Mg2ZrO4 (No. 122), N(O) defect, 3.12% N substitution
functional: r²SCAN
lattice constant a: 7.279 Å
lattice constant c: 7.201 Å
mean distance from the doped site to its 3 nearest neighbours: 2.065 Å
change in volume per atom: 0.587 %

Zr2VN3 (No. 164)
functional: GGA-PBEsol
remark: doubtful
lattice constant a: 3.133 Å
lattice constant c: 7.523 Å
density: 7.151 g/cm³
mean distance to the nearest neighbour: 2.179 Å
shortest distance between two atoms: 2.121 Å

BiVSe4 (No. 187), Pb(Bi) defect, 1-in-4 replacement
functional: PBE+D3(BJ)
lattice constant a: 3.487 Å
mean distance from the doped site to its 6 nearest neighbours: 2.909 Å
change in volume per atom: -0.442 %

beta-SrSi2 (I41/amd)
functional: GGA-PBEsol
lattice constant a: 4.385 Å
lattice constant c: 13.73 Å
density: 3.616 g/cm³
mean distance to the nearest neighbour: 2.599 Å
shortest distance between two atoms: 2.319 Å
lab value: a = 4.438, c = 13.83 Å (α-ThSi2 type), density 3.51 g/cm³ (α-ThSi2 type, high-pressure high-temperature synthesised form, X-ray diffraction)